First-principles data

rhombohedral Bi₃GaAl₂Rb₃H₃ in R3, +2% uniaxial deformation along [1-100] by DSH → calculated E_gap 0.94 eV